| compound | symmetry | system | theory | remark | result |
|---|---|---|---|---|---|
| Na3WO3F3 | R3, #146 | +2.4% strain applied along the [0001] axis | DFT-r2SCAN | - | wavenumber of the lowest-lying optical phonon at the Brillouin zone centre (negative if imaginary) 130.1 1/cm; ⟨ε_∞⟩ 2.376; static refractive index n(0) averaged over directions 1.541; birefringence (n_e − n_o) -0.080 |
| Pt4Hg | R-3m, #166 | - | DFT-HSE06 | - | calculated VBM–CBM gap 0.00 eV |
| Mg4HfAg | P4/mmm, #123 | - | PET-MAD-S 1.6 (machine-learned potential) | - | G_H 23.59 GPa; isotropic Young's modulus in the Voigt–Reuss–Hill (VRH) scheme 61.62 GPa; elastic constant C11 94.36 GPa; elastic constant C12 26.32 GPa; elastic constant C13 49.70 GPa; elastic constant C33 51.60 GPa |
| ordered Cd0.25Hg0.25Zn0.5Te | Amm2, #38 | - | PET-OMat-S (machine-learned potential) | - | E_f -0.38 eV/atom |
| CaCrMnP2 | I-4m2, #119 | (100) in-plane biaxial strain of +1.5% | DFT-HSE06 | - | DOS within ~0.2 eV of E_F 0.336 states/eV per atom; spin polarization around the Fermi energy 19.22 %; largest on-site spin moment 3.872 Bohr magnetons; strain energy E_s 2.684 meV/atom; average in-plane stress (tensile positive) 1.395 GPa |
| ordered MnAl1.5In0.5 | Fmmm, #69 | - | PET-OMat-S (machine-learned potential) | - | E_f -0.09 eV/atom |
| Sr2BaIn | P4mm | - | MS1 | - | cell volume per atom 47.8 Å³ per atom |
| ordered Ba0.5Sr0.5SO4 | R-3, #148 | pressure: 15 GPa | DFT-HSE06 | - | a 4.943 angstrom; unit-cell parameter c 20.63 angstrom; ρ 4.760 g/cm^3; mean distance to the closest neighbouring atom 1.644 angstrom; shortest bond length from Ba to its first coordination sphere 2.647 angstrom; longest Ba–X distance (X = first-shell neighbor) 2.858 angstrom |
| Ti2Sn3S7Se3 | P3m1, #156 | -0.75% strain applied along the [11-20] axis | PET-OMAD-S+D3(BJ) (machine-learned potential) | doubtful; without LO-TO splitting | highest Γ-point phonon frequency 370 1/cm |
| LuSc3S3O4 | Amm2, #38 | - | DFT-HSE06 | - | frequency of the highest optical mode at Γ in the computed cell 612.1 1/cm |
| KGaO2 | Pna21 | - | DFT-PBEsol | - | G_H 28.76 GPa; isotropic Young's modulus in the Voigt–Reuss–Hill (VRH) scheme 75.13 GPa; polycrystalline Poisson's ratio ν (Hill average) 0.306; longitudinal sound velocity v_l (polycrystalline) 5.181 km/s; transverse sound velocity v_t of the polycrystalline aggregate 2.739 km/s |
| Ti2Ag | I4/mmm, #139 | -2% strain applied along the [100] axis | EAM (force field) | - | cell volume per atom 17.8 Å³ per atom |